{"compound": "(110)-oriented Co₂Pt₂Ni₇ surface", "space_group": "C2/m", "system": "slab thickness = 9.7 Å", "method": "HSE06", "magnetic moment per atom [Bohr magnetons per atom]": 1.0}
{"compound": "NiB", "space_group": "I41/amd", "system": "(110) surface, 5.2 Å film", "method": "HSEsol", "calculated band-gap energy [eV]": 0.0, "measured": "bulk NiB (Cmcm): band gap 0 eV (metallic, no gap)"}
{"compound": "(100)-oriented CoNi₄ surface", "space_group": "I4/m", "system": "slab thickness = 8.2 Å", "method": "r2SCAN", "average DOS within approximately ±0.2 eV of the Fermi level [states/eV per atom]": 1.085, "near-EF spin polarization [%]": -74.36, "highest spin moment of any atom [μB]": 2.159}
{"compound": "La₄Ga₃Sn", "space_group": "Pmm2", "system": "Cd substitutional on Ga (Cd_Ga) (site 1 of 3), 1 in every 12 substituted", "method": "HSE06", "substitution energy E_sub [eV]": 1.0}
{"compound": "MnNi₆Zn", "space_group": "P-6m2", "system": "neutral Mn antisite on the Ni site (Mn_Ni) (site 1 of 2), 24-atom supercell, elemental reference states", "method": "PBEsol", "E_form [eV]": 0.4}
{"compound": "Ti₂Ta₂Pt₄Al₅Cu₃", "space_group": "Fmm2", "method": "PET-OMat-S (machine-learned potential)", "E_f [eV atom⁻¹]": -0.5}
{"compound": "Sr₂CuSi", "space_group": "R3m", "system": "neutral Si-site vacancy (V_Si), 28-atom supercell, elemental reference states", "method": "HSE06", "remark": "doubtful: it includes the strain energy of another functional's geometry", "E_form [eV]": 1.6}
{"compound": "RuAl2", "space_group": "Fddd", "system": "(010) surface, 6.0 Å film", "method": "HSE06", "remark": "doubtful", "electron work function [eV]": 4.8}
{"compound": "Cr₄GeSe₈", "space_group": "F-43m", "system": "neutral Ge antisite on the Se site (Ge_Se) (3-fold site), calculated in a cell of 26 atoms", "method": "r2SCAN", "remark": "doubtful: the cell isn't fully relaxed", "average DOS within approximately ±0.4 eV of the Fermi level [states/eV per atom]": 0.284, "near-EF spin polarization [%]": 7.63, "cell spin magnetic moment [μB]": 22.28, "highest spin moment of any atom [μB]": 3.027}
{"compound": "Ir₂Ga₉", "space_group": "Pc", "method": "r2SCAN", "average DOS within approximately ±0.4 eV of the Fermi level [states/eV per atom]": 0.205}
{"compound": "YScPt", "space_group": "P31m", "system": "Ti substitutional on Y (Ti_Y), 1 in every 9 substituted", "method": "r2SCAN", "average DOS within approximately ±0.4 eV of the Fermi level [states/eV per atom]": 0.905}
{"compound": "(10-10)-oriented Pd₆Sb₂P surface", "space_group": "P-62m", "system": "slab thickness = 12.0 Å", "method": "r²SCAN+SOC", "electron work function [eV]": 4.6}
{"compound": "D03 Ta₃W", "method": "HSE12", "average DOS within approximately ±0.2 eV of the Fermi level [states/eV per atom]": 0.790, "average electron speed at the Fermi level [10⁵ m/s]": 7.746}
{"compound": "ZnIrF₆", "space_group": "R-3", "system": "Sb substitutional on Ir (Sb_Ir), 1 in every 4 substituted", "method": "r2SCAN", "calculated maximum bandgap in the neighbourhood of the Fermi energy [eV]": 1.344, "calculated HOMO-LUMO energy gap ΔEHL [eV]": 0.000}
{"compound": "Pd₈In", "system": "(110) slab, ~12 Å thick ({100} of the parent cubic lattice), outermost Pd replaced by Cu", "method": "PBEsol", "average DOS within approximately ±0.2 eV of the Fermi level [states/eV per atom]": 0.588}
{"compound": "Ga7P3Sb4", "space_group": "Cm", "system": "neutral Ga vacancy (site 7 of 7), 42-atom cell", "method": "r2SCAN", "mean radial displacement of the defect's first coordination shell (positive outward) [angstrom]": -0.360, "maximum host-atom displacement [angstrom]": 0.380}
{"compound": "TmH3", "space_group": "P63/mmc", "system": "(0001) surface, 12.8 Å film", "method": "PBEsol", "separation of the film's two opposite outermost atomic planes [angstrom]": 11.68, "shortest interatomic distance [angstrom]": 2.046}
{"compound": "Ni3V2O8", "space_group": "Cmce", "system": "Li substituting for V, 1 in 4", "method": "r2SCAN", "cell spin magnetic moment [μB]": 10, "highest spin moment of any atom [μB]": 1.630}
{"compound": "Ni12CrGe5", "space_group": "P-62m", "system": "middle pair", "method": "HSE06", "average DOS within approximately ±0.4 eV of the Fermi level [states/eV per atom]": 0.331, "near-EF spin polarization [%]": -5.24, "cell spin magnetic moment [μB]": 14.69, "highest spin moment of any atom [μB]": 3.225}
{"compound": "α-Cu3V2O8", "space_group": "P-1", "method": "PBEsol+DMFT", "maximum dynamically screened moment of a d shell in the paramagnetic state [μB]": 0.839, "max. instantaneous d moment [μB]": 0.942}
{"compound": "(100)-oriented Fe₄Pt₂Pd₃ surface", "space_group": "C2/m", "system": "slab thickness = 16.0 Å", "method": "HSE06", "remark": "doubtful: it includes the strain energy of another functional's geometry", "surface formation energy [J m⁻²]": 1.8}
{"compound": "In2AlN3", "space_group": "P-3m1", "system": "(11-20) surface, 9.4 Å film", "method": "PBEsol", "calculated band-gap energy [eV]": 0.0}
{"compound": "Cs3SO4F", "space_group": "P-43m", "system": "neutral H interstitial, 36-atom cell", "method": "WC", "remark": "doubtful: differences from other cells or methods may come from unequal k-meshes, smearings or other settings", "highest spin moment of any atom [μB]": 0.824}
{"compound": "Na4CoO4", "space_group": "P-1", "system": "N substituting for O (site 4 of 4), 1 in 16", "method": "PBEsol", "remark": "not the ground state", "highest spin moment of any atom [μB]": 2.913}